First-principles data

cleavage of bromine from surface-bound AlH₂Br, with AlH₂ and Br both staying adsorbed, on Al₃Ta(110) terminated by aluminum
functional: RPBE//rev-vdW-DF2
activation barrier from the adsorbed reactant: 0.58 eV
energy of the transition state relative to the gas-phase reactant: -1.09 eV

the reaction cyclo[CH2CH2CHCHCH]* → CpH* + H* on Co(0001)
functional: rev-vdW-DF2
remark: this method missed its lab check
activation barrier from the adsorbed reactant: 0.27 eV

decomposition of surface-bound Ru(C₂H₅) to surface-bound Ru(CH₃CH) and hydrogen adatom on Ru(0001)
functional: optB88-vdW//rev-vdW-DF2
remark: the same calculation in rev-vdW-DF2 missed its lab check
activation barrier from the adsorbed reactant: 0.49 eV

the reaction CH3NH2* → CH3* + NH2* on Mo(321)
functional: optB88-vdW//rev-vdW-DF2
remark: the same calculation in rev-vdW-DF2 missed its lab check
activation barrier from the adsorbed reactant: 1.18 eV
energy of the transition state relative to the gas-phase reactant: -0.21 eV

Al(CH₂CHCH₂)I* → AlI* + CH₂CHCH₂* on Al/Ir-terminated IrAl(110)
functional: rev-vdW-DF2
remark: this method missed its lab check
activation barrier from the adsorbed reactant: 0.35 eV

reaction Al(CH3CH(CH2)CH3)(EtCp)* → Al(EtCp)* + CH3CH(CH2)CH3* on Al/Ni-terminated NiAl(110)
functional: optB88-vdW//rev-vdW-DF2
remark: the same calculation in rev-vdW-DF2 missed its lab check
activation barrier from the adsorbed reactant: 0.39 eV

splitting of Ti(C₂H₄)Cl₃* into TiCl₃* and C₂H₄* on Al-terminated γ-TiAl(110)
functional: RPBE//rev-vdW-DF2
remark: the top lies below the separated reactants or products
activation barrier from the adsorbed reactant: 0.57 eV

cleavage of adsorbed cyclo[CH(SiCl)CHCHCHCH] into adsorbed cyclopentadienyl and adsorbed SiCl on the mixed Ni/Si-terminated NiSi(111) surface
functional: rev-vdW-DF2
remark: this method missed its lab check; the saddle has no imaginary mode on a rigid slab
activation barrier from the adsorbed reactant: 0.61 eV

dissociation of adsorbed SiHCH₃ into SiCH₃* and H* on Si-terminated C54 TiSi₂(111)
functional: r2SCAN+rVV10//rev-vdW-DF2
remark: the same calculation in rev-vdW-DF2 missed its lab check
activation barrier from the adsorbed reactant: 0.49 eV

the reaction SiF4* → SiF3* + F* on Si-terminated tetragonal MoSi2(112)
functional: RPBE//rev-vdW-DF2
remark: DFT didn't follow the whole path
activation barrier from the adsorbed reactant: 1.16 eV
energy of the transition state relative to the gas-phase reactant: 1.23 eV

cleavage of iodine from surface-bound AlI₃, with AlI₂ and I both staying adsorbed, on Al₃Ti(110) terminated by aluminum
functional: r2SCAN+rVV10//rev-vdW-DF2
remark: the same calculation in rev-vdW-DF2 missed its lab check; it probably has a faster way to split
activation barrier from the adsorbed reactant: 0.00 eV
energy of the transition state relative to the gas-phase reactant: -2.47 eV

acac ligand loss from adsorbed Ir(acac)(CO)₂ to give Ir(CO)₂* and acac* on Ir(211), acac: acetylacetonate
functional: rev-vdW-DF2
remark: this method missed its lab check; the barrier may be too low, as DFT didn't follow the whole path
activation barrier from the adsorbed reactant: 0.06 eV
energy of the transition state relative to the gas-phase reactant: -4.30 eV